DFT results

Task: estimate the HSE06 on r²SCAN geometries result for an O atom (bonded to 2 Ga and 1 Zn; 3.53 Å from the defect) at interstitial H (charge +1; as a hydroxyl; nearest metals Zn at 2.3 Å, Ga at 2.4 Å, Zn at 2.5 Å, Ga at 2.7 Å and Ga at 3.2 Å) in amorphous oxide of Ga and Zn in the atomic ratio 2:1 (remark: such values missed their lab check; a learned potential made the glass; includes a lasting rearrangement of the glass).
Answer: electric quadrupole coupling constant C_Q of the O-17 nucleus 4.39 MHz